DFT results

Bi1 Rb1 Sn1 [P6₃mc]
functional: r2SCAN meta-GGA
bulk modulus: 21 GPa

Fe1 Mo1 P2 Sr1 [I4̄m2]
functional: DFT (PBEsol)
bulk modulus: 88 GPa

Mg5 Rh1 Zn1 [P4/mmm]
functional: DFT (PBEsol)
bulk modulus: 55 GPa

Mo1 Pd1 Ti2 [P4/mmm]
functional: EAM (force field)
bulk modulus: 158 GPa

HfSnS2Se2 [C2/m]
functional: rVV10
bulk modulus: 35 GPa

LiUFe4As4 [Cmmm]
functional: DFT (PBEsol)
bulk modulus: 137 GPa

Al8 Cu1 [I4/mmm]
functional: DFT (PBEsol)
bulk modulus: 91 GPa

Be1 Se2 Te2 Zn3 [Pmm2]
functional: DFT (PBEsol)
bulk modulus: 60 GPa

Ac2 Fe1 Na1 O6 [Fm3̄m]
functional: DFT (PBEsol)
remark: not the ground state
bulk modulus: 149 GPa

Cd2Mg4Se3Te3 [P3m1]
functional: r2SCAN meta-GGA
bulk modulus: 44 GPa

Mg2AlBiO6 [R3]
functional: MACE-MPA-0 (machine-learned potential)
bulk modulus: 163 GPa

Pb6S5Se [C2/m]
functional: SevenNet-l3i5 (machine-learned potential)
bulk modulus: 51 GPa

Al1 In2 Sb4 Y1 [I4/mmm]
functional: PET-MAD-S 1.6 (machine-learned potential)
bulk modulus: 60 GPa

Bi2 Mg1 O6 [P3̄1m]
functional: PBEsol+D3
bulk modulus: 108 GPa

Cd1 Ni1 Pt4 [P4/mmm]
functional: DFT (PBEsol)
bulk modulus: 232 GPa

As8 Ga3 In5 [Pmm2], Pmm2 atomic arrangement with 38% mixed pairs
functional: SevenNet-l3i5 (machine-learned potential)
bulk modulus: 51 GPa

Ti6Co5Ni [Immm]
functional: EAM (force field)
bulk modulus: 129 GPa

Co1 In4 Ni8 [C2/m]
functional: MACE-MPA-0 (machine-learned potential)
bulk modulus: 136 GPa

Rb2K2MgP2 [R-3m], on the lattice of Rb2K2CdP2
functional: PET-OMat-S (machine-learned potential)
bulk modulus: 14 GPa

Ag2 Ni1 W3 [P4/mmm]
functional: HSE06 hybrid DFT
bulk modulus: 223 GPa

Bi2 O1 Se1 Sr5 [P4/mmm]
functional: DFT (PBEsol)
bulk modulus: 41 GPa

B2 Ir3 Pu1 [P6/mmm]
functional: DFT (PBEsol)
bulk modulus: 271 GPa

Pb1 Pd2 Sn3 [Pn3̄m]
functional: r2SCAN meta-GGA
bulk modulus: 82 GPa

Hf2WPt [P4/mmm]
functional: DFT (PBEsol)
bulk modulus: 195 GPa